- Cr3WN4 [No. 187]: DFT (r2SCAN) maximum magnetic moment on an individual atom 1.97 Bohr magnetons, net magnetization 0.00 T, magnitude of the spin polarisation P at the Fermi energy 0.00 %, energy change from FM to the most stable non-FM ordering -111 meV per magnetic atom
- Cu2MnWTe5 [No. 113]: r2SCAN+rVV10 maximum magnetic moment on an individual atom 4.05 Bohr magnetons, net magnetization 0.00 T, energy change from FM to the most stable non-FM ordering -492 meV per magnetic atom
- CuMgMnPtSe4 [No. 164]: r2SCAN+rVV10 maximum magnetic moment on an individual atom 4.37 Bohr magnetons, net magnetization 0.00 T, magnitude of the spin polarisation P at the Fermi energy 28 %, energy change from FM to the most stable non-FM ordering -82 meV per magnetic atom
- BaLaV2O6 [P42/mmc]: r2SCAN+U maximum magnetic moment on an individual atom 1.36 Bohr magnetons, net magnetization 0.00 T, energy change from FM to the most stable non-FM ordering -12 meV per magnetic atom
- CrGa4Ge [P2221]: DFT (r2SCAN) maximum magnetic moment on an individual atom 1.36 Bohr magnetons, net magnetization 0.00 T, magnitude of the spin polarisation P at the Fermi energy 5 %
- Ba3ScInN4 [No. 15]: DFT (r2SCAN) maximum magnetic moment on an individual atom 0.21 Bohr magnetons, net magnetization 0.00 T, magnitude of the spin polarisation P at the Fermi energy 0.00 %
- WFe5Si [No. 38]: DFT (r2SCAN) maximum magnetic moment on an individual atom 2.69 Bohr magnetons, net magnetization 1.49 T, magnitude of the spin polarisation P at the Fermi energy 13 %, energy change from FM to the most stable non-FM ordering 60.7 meV per magnetic atom
- FeInZr2AsO5 [P21/c]: DFT (r2SCAN) maximum magnetic moment on an individual atom 2.73 Bohr magnetons, net magnetization 0.00 T, magnitude of the spin polarisation P at the Fermi energy 0.00 %, energy change from FM to the most stable non-FM ordering -77 meV per magnetic atom
- AlRuO3 [No. 13]: DFT (r2SCAN) (remark: the magnetic order is undecided) maximum magnetic moment on an individual atom 0.19 Bohr magnetons, net magnetization 0.00 T, magnitude of the spin polarisation P at the Fermi energy 0.00 %, energy change from FM to the most stable non-FM ordering -4 meV per magnetic atom
- CrAgIn8 [No. 129]: DFT (r2SCAN) maximum magnetic moment on an individual atom 3.23 Bohr magnetons, net magnetization 0.00 T, magnitude of the spin polarisation P at the Fermi energy 0.00 %
- Y2RuO5(O2) [No. 2]: r2SCAN+rVV10 maximum magnetic moment on an individual atom 1.30 Bohr magnetons, net magnetization 0.00 T, energy change from FM to the most stable non-FM ordering -102 meV per magnetic atom
- CuIrO3 [No. 2]: DFT (r2SCAN) maximum magnetic moment on an individual atom 0.57 Bohr magnetons, net magnetization 0.01 T, magnitude of the spin polarisation P at the Fermi energy 5 %, energy change from FM to the most stable non-FM ordering -53 meV per magnetic atom